1. Cu<sub>2</sub>GaAlO<sub>4</sub> [P-3m1, No. 164], Cu vacancy: r²SCAN with HSE06 band edges (0/-) thermodynamic transition level above the valence band edge 0.16 eV, (0/-) thermodynamic transition level below the conduction band edge 2.73 eV
2. wurtzite aluminum arsenide [P6<sub>3</sub>mc, No. 186], Al self-interstitial: r²SCAN with HSE06 band edges (remark: further charges may be stable) number of unpaired electrons (q = +2) 1, number of unpaired electrons (q = +1) 0.00